Calculated properties

When the transition state for inward diffusion of O at RuAl(110) with mixed Al/Ru termination (adsorbed O at 5.3 nm⁻² (4/cell), least-bound atom only, rest left on the surface, connecting its best site in the top 2.15 Å with its best site 2.15–4.3 Å into the slab) is calculated with rev-vdW-DF2, the largest shift in a host atom's position caused by all oxygen atoms in the cell is 0.54 Å and the O-induced host strain energy (supercell total for all O atoms) is 2.00 eV.
We ran rev-vdW-DF2 on the atomic H adsorbate on the Si-terminated ZrSi2 (021) facet (c shortest, b longest, 1.6 H atoms per nm², ground-state site) and found that its maximum host-atom displacement Δr_max is 0.19 Å and its host-lattice strain energy is 0.08 eV.
We ran rev-vdW-DF2 on atomic oxygen incorporated interstitially just below the Al-terminated (100) facet of NiAl (O coverage 10.6 atoms/nm² (7 per cell), most weakly bound atom at its most stable subsurface site within 2.15 Å of the surface, the rest staying adsorbed) (remark: the layer reconstructs the surface, and other reconstructions may be lower; a whole plane shifted sideways, so it may depend on the slab's size; metastable, as a structure with a displaced host atom lies lower) and found that its largest shift in a host atom's position caused by all oxygen atoms in the cell is 2.09 Å and its O-induced host strain energy (supercell total for all O atoms) is 4.71 eV.
We ran rev-vdW-DF2 on atomic H on the Al-terminated Al3Ti(110) surface (the most weakly bound atom of an adsorbed layer of 10.0 H atoms/nm² (7 per cell), with the others left on the surface, most stable site) and found that its largest shift in a host atom's position caused by all hydrogen atoms in the cell is 0.29 Å and its H-induced host strain energy (supercell total for all H atoms) is 0.59 eV.
We ran rev-vdW-DF2 on the transition state for diffusion of Si into the ferromagnetic Ni(100) surface (1.8 Si atoms/nm², between its most stable site on the surface and that 2.15 to 4.3 Å deep) (remark: the saddle leads to a state with a displaced host atom) and found that its maximum host-atom displacement Δr_max is 1.08 Å and its host-lattice strain energy is 3.72 eV.
When the transition state for inward diffusion of O at CoSi2(110) with mixed Co/Si termination (O at 1.2 at./nm², between its strongest binding sites 0 to 2.15 Å and 2.15 to 4.3 Å under the surface) is calculated with rev-vdW-DF2, the maximum host-atom displacement Δr_max is 0.65 Å and the host-lattice strain energy is 1.92 eV.
We ran rev-vdW-DF2 on the activated complex for fluorine diffusion into the silicon-terminated (110) face of Mo3Si (10.3 F/nm² (7/cell), weakest-bound adatom, surface ↔ subsurface (≤ 2.15 Å deep), most stable site of each, rest on the surface) (remark: the saddle leads to a state with another adatom moved) and found that its largest shift in a host atom's position caused by all fluorine atoms in the cell is 0.40 Å and its F-induced host strain energy (supercell total for all F atoms) is 3.59 eV.